Computed values

baddeleyite (ZrO2), (010) surface plane, 5.2 Å film by HSE06@PBE => VBM depth below vacuum 5.07 eV
BaPI (010) surface in #9, 12.7 Å film by revPBE+D3(BJ) (remark: doubtful: the cells may differ in a second way, such as a distortion that only some of them made, so their differences needn't come from the stated change) => VBM depth below vacuum 3.93 eV
YAgTe2 (100) surface in #113, 6.9 Å film by PBEsol => VBM depth below vacuum 5.38 eV
MnSeO3 in Pnma, (100) surface, 12.0 Å film by LDA (remark: not the ground state) => VBM depth below vacuum 5.50 eV
GeP in #12, 2D slab, 2 layers by revPBE+D3(BJ) (remark: doubtful: the k-mesh, or the interpolation on it, may be too coarse) => VBM depth below vacuum 4.94 eV
Na2MgSn (10-10) surface in #194, 4.3 Å film by PBE => VBM depth below vacuum 2.34 eV
MgZn3O4 (010) surface in #8, 6.5 Å film by PBEsol => VBM depth below vacuum 5.90 eV
SnSi3 (110) surface in #12, 3.9 Å film, hydrogen-capped by PBE => VBM depth below vacuum 5.67 eV
chalcopyrite AgGaS2 (110) surface in #122, 4.1 Å film by vdW-DF => VBM depth below vacuum 6.29 eV
vacancy-ordered double perovskite Cs2PbCl6 in Fm-3m, (110) surface, 7.7 Å film by PBE+D3(BJ) => VBM depth below vacuum 7.33 eV
Au2O3 (010) surface in #43, 9.6 Å film by PBE => VBM depth below vacuum 6.55 eV
SnGe in P63mc, (11-20) surface, 4.3 Å film, hydrogen-capped by r2SCAN => VBM depth below vacuum 5.49 eV